{"compound": "CaY₂O₂", "space_group": "I4/mmm, no. 139", "method": "DFT-r2SCAN", "lattice parameter a [angstrom]": 3.908, "c lattice constant [angstrom]": 17.23, "calculated density [g/cm³]": 3.153, "nearest-neighbor distance averaged over all atoms [angstrom]": 2.562, "minimum interatomic distance [angstrom]": 2.226}
{"compound": "NaH₃N₂C₂O₃", "space_group": "P2₁/m, no. 11", "system": "P-on-O substitution (site 1 of 3), 1/12 substitution", "method": "DFT-HSE06", "lattice parameter a [angstrom]": 5.168, "b [angstrom]": 6.770, "c lattice constant [angstrom]": 7.367, "average distance from the impurity site to its closest neighbour [angstrom]": 1.715, "relative change in mean atomic volume [%]": 6.576}
{"compound": "hexagonal delafossite ScCuO₂", "system": "Se-on-O substitution, 1/16 substitution", "method": "DFT-r2SCAN", "lattice parameter a [angstrom]": 3.253, "c lattice constant [angstrom]": 11.35, "average distance from the impurity site to its closest neighbour [angstrom]": 2.259, "relative change in mean atomic volume [%]": 1.983}
{"compound": "Mo2SSe2Te", "system": "sheet", "method": "DFT-r2SCAN", "lattice parameter a [angstrom]": 3.342, "b [angstrom]": 5.769, "vertical distance between the top and bottom atoms [angstrom]": 3.578}